At the r2SCAN meta-GGA level, Zn5RuNi4 (Pmmm, no. 47) shows a bulk modulus B of 175 GPa.